Simulation summary

compound & symmetry & case & theory & remark & result \\
\hline
O/Pd(111) with 22.9 O atoms nm⁻² adsorbed on the originally clean surface & - & in-plane supercell area: 0.79 nm2 & r²SCAN+rVV10 & a rebuilt layer, which a real surface needn't reach; from a provisional projection; its electronic state is in doubt; r2SCAN+rVV10's magnetism here may be an artefact & mean ICOHP of the intact back bonds to Pd before the modification (lifted surface Pd bonded to 3 O of the added atoms) -0.88 eV; mean ICOHP of the intact back bonds to Pd after the modification (lifted surface Pd bonded to 3 O of the added atoms) -0.45 eV \\
AlAs & No. 216 & strained along the (111) plane normal, no lateral cell relaxation & HSE06 on r²SCAN geometries & on a coarse k-mesh that may miss the band edges & band gap (at r2SCAN's highest stress) 0.92 eV \\
wurtzite AlN & - & titanium-zinc pair (Ti_Al–Zn_Al), charge-state-specific ground-state geometry & HSE & not checked against measurements & change in formation energy at a hydrostatic volume change of -1.5% (charge +1, Fermi level at the valence band top) 134 meV; change in formation energy at a hydrostatic volume change of +1.5% (charge +1, Fermi level at the valence band top) -133 meV; change in formation energy at -2% biaxial strain in the (001) plane (charge +1, Fermi level at the valence band top) 247 meV; change in formation energy at +2% biaxial strain in the (001) plane (charge +1, Fermi level at the valence band top) -244 meV; change in formation energy at -1% strain under uniaxial stress along [100] in the most favourable orientation (charge +1, Fermi level at the valence band top) 36 meV; change in formation energy at +1% strain under uniaxial stress along [100] in the most favourable orientation (charge +1, Fermi level at the valence band top) -46 meV \\
a-InGaO (In:Ga = 3:1) & - & O atom (bonded to 2 In and 1 Ga; 3.26 Å from the defect) at an O vacancy (charge +2; the missing O was bonded to 2 In and 1 Ga; nearest metals Ga at 2.0 Å, In at 2.5 Å, In at 3.0 Å, In at 3.2 Å and Ga at 3.4 Å) & LAK on r²SCAN geometries & such values missed their lab check; a learned potential made the glass; includes a lasting rearrangement of the glass & quadrupole coupling C_Q of ¹⁷O 4.93 MHz \\
Rh(acac)3(ads) + O(ads) → Rh(acac)2(ads) + CH₃C(O)₂CHC(CH₃)O(ads) on Rh(211) & - & acac: acetylacetonate & harmonic transition-state theory on optB88-vdW//rev-vdW-DF2 & the same calculation in rev-vdW-DF2 missed its lab check on barriers; only an estimate, as no saddle converged & log10 of the forward rate constant in s⁻¹ (200 °C, per site at unit coverages) -11.9; log10 of the forward rate constant in s⁻¹ (300 °C, per site at unit coverages) -7.5; log10 of the forward rate constant in s⁻¹ (400 °C, per site at unit coverages) -4.4; log10 of the backward rate constant in s⁻¹ (300 °C, per site at unit coverages) -18.1 \\
gaseous AlMe2(PH3) & - & name: dimethyl(phosphine)aluminium & G0W0@ωB97X-D3(BJ)//ωB97X-D3(BJ) & not checked against measurements & binding energy of occupied level 13 (counted from the highest, with levels of like energy grouped) 14.9 eV; binding energy of occupied level 14 (counted from the highest, with levels of like energy grouped) 21.3 eV; binding energy of occupied level 15 (counted from the highest, with levels of like energy grouped) 22.0 eV \\
ZrO₂(001) (monoclinic phase, bare surface) & - & etch step CH3Cl(g) → CH3 (on 1 O) + Cl (on 2 Zr) (CH3Cl breaking its C-Cl bond), in-plane supercell area: 1.07 nm2 & r²SCAN+rVV10 & not checked against measurements; the surface is metastable, as it has a lower form & activation barrier (from the adsorbed state) 1.78 eV; transition-state energy (relative to the separated reactants) 0.90 eV; reverse barrier 2.91 eV \\
Al₂O₃ on In₃GaZn₂O₈ (both amorphous) & - & Al atom (bonded to 3 O at 1.76 to 1.86 Å and 1 Al at 2.77 Å; 1.5 Å from the defect's centre; 2.0 Å into the amorphous Al2O3 from the interface) at an O vacancy (charge 0; 2.1 Å into the amorphous Al2O3 from the interface) in a stack & r²SCAN ΔSCF on HSE06 geometries & atoms' shifts narrowly missed their lab check; one small model of the interface; the frozen core made Al's shifts 12% off in test molecules & core-level Al 2p binding-energy shift (relative to the mean line inside the amorphous Al2O3 without the defect) -1.04 eV \\
InGaZnO4 (R3m) with Re on 11.1% of the Zn sites (1.4×10²¹ cm⁻³) & - & crystal with Ga and Zn in separate layers, periodic array of neutral dopants, at the undoped r2SCAN lattice, site symmetry 1, no spin-orbit coupling & TASK on r²SCAN geometries & not checked against measurements; another form is close in energy, and other methods may prefer it & calculated mean energy of the third-lowest majority-spin Re d level in the gap (above the valence band edge) 1.86 eV; calculated bottom of the third-lowest majority-spin Re d level in the gap (above the valence band edge) 1.80 eV; calculated top of the third-lowest majority-spin Re d level in the gap (above the valence band edge) 1.88 eV; filling of the third-lowest majority-spin Re d level in the gap 100 %; share on Re of the third-lowest majority-spin Re d level in the gap 55 % \\
amorphous InGaZnO4 (cooled at 3 K/ps) & - & O atom (bonded to 1 In, 1 Ga and 2 Zn; 2.81 Å from the defect) at an O vacancy holding one H (charge -1; as H on metal; the missing O was bonded to 2 In and 1 Zn; nearest metals In at 1.8 Å, In at 1.9 Å, Zn at 2.2 Å, Ga at 3.3 Å and Zn at 3.5 Å) & LAK on r²SCAN geometries & such values missed their lab check; a learned potential made the glass; it may ionize in a larger cell; metals trap two of the electrons, and in HSE06 such forms are almost never as stable as charge +1 & quadrupole coupling C_Q of ¹⁷O 2.45 MHz \\
theta-Al₂O₃ & - & gallium-nitrogen pair (Ga_Al–N_O), charge-state-specific ground-state geometry & HSE & not checked against measurements & lowest principal value of the elastic dipole (positive if it expands the crystal) (charge +1, Fermi level at the valence band top) -4.9 eV; middle principal value of the elastic dipole (positive if it expands the crystal) (charge +1, Fermi level at the valence band top) 8.9 eV; highest principal value of the elastic dipole (positive if it expands the crystal) (charge +1, Fermi level at the valence band top) 14.8 eV \\
the reaction CH* → C* + H* on Al-terminated NiAl(100) & - & - & optB88-vdW//rev-vdW-DF2 & the same calculation in rev-vdW-DF2 missed its lab check & activation barrier from the adsorbed reactant 1.49 eV \\